With r2SCAN meta-GGA, we obtain for Si_{As} in zinc-blende AsIn (q = -1) a silicon–indium distance for the 4 closest indium neighbors of 2.57 Å.